Calculated properties

Ti2SiGe in Pmmm, No. 47, +1.5% biaxial strain in the (001) plane / PBE / volume per atom: 15.6 Å³/atom